Simulation summary

Crystal & Symmetry & System & Theory & Remark & Result \\
\hline
CdPd & #62 & - & r²SCAN & - & lowest optical phonon at the zone centre (negative if imaginary) 62.80 cm⁻¹ \\
Sb$_3$Se$_2$ & #166 & (0001) in-plane biaxial strain of -3.6% & HSE06 & - & lowest optical phonon at the zone centre (negative if imaginary) 30.67 cm⁻¹ \\
BiPtEr & #216 & - & SOGGA11 & - & volume 25 Å³/atom \\
SiSn & #156 & - & PET-OMat-S (machine-learned potential) & - & formation energy 0.2 eV/atom \\
NiMg$_2$N$_2$ & #69 & - & SevenNet-l3i5 (machine-learned potential) & - & bulk modulus 102 GPa \\
Sr2Cu2Zn & Immm & - & PBEsol & - & longitudinal speed of sound in a polycrystal 3.296 km/s; transverse speed of sound in a polycrystal 1.805 km/s; elastic Debye temperature 208.9 K \\
Fr2AgGaF6 & Fm-3m & -1.5% biaxial strain in the (111) plane & r²SCAN & without LO-TO splitting & highest zone-center phonon frequency 506 cm-1 \\
15R-ZnS & R3m & -3% uniaxial strain along [1-100] & PBEsol & - & energy relative to the unstrained cell 5.096 meV/atom; uniaxial stress, positive in tension -2.776 GPa \\
cupric oxide & #131 & under uniaxial strain of -1.2% in the [001] direction & r²SCAN & - & resistivity times mean free path, ρλ (in the basal plane) 16.02 10⁻¹⁶ Ω m²; resistivity times mean free path, ρλ (along c) 8.067 10⁻¹⁶ Ω m²; energy relative to the unstrained cell 1.280 meV/atom; uniaxial stress, positive in tension -3.165 GPa \\
InAg$_4$Y$_3$Se$_8$ & #12 & - & MACE-MPA-0 (machine-learned potential) & - & lowest optical phonon at the zone centre (negative if imaginary) 21.22 cm⁻¹ \\
LaBN$_2$ & #166 & (10$\bar{1}$0) in-plane biaxial strain of -2.25% & HSE06 & - & calculated smallest direct gap 4.290 eV \\
MoTaS$_3$Te & #156 & (0001) in-plane biaxial strain of +1% & PBEsol+DMFT & - & largest lasting moment of a d shell in the paramagnet 0.061 μB; largest instantaneous moment of a d shell 1.750 μB; mass enhancement of the quasiparticles 1.008 \\